Calculated properties

The reaction In(CH3)3(g) → In(CH3)2* + CH3* (dissociative adsorption; In(CH3)2 goes to the P atom and CH3 to the In atom) at two top atoms that face each other across a trough (bare In and bare P) on pristine (110) facet of InP (simulation box cross-sectional area: 1.47 nm2) was studied in r²SCAN+rVV10 (remark: the saddle covers only a later part of the step; the saddle may be that of another motion), where its TS bond length of the new In-P bond equals 2.57 Å, its TS bond length of the new C-In bond equals 2.20 Å and its TS bond length of the scissile In-C bond equals 3.71 Å.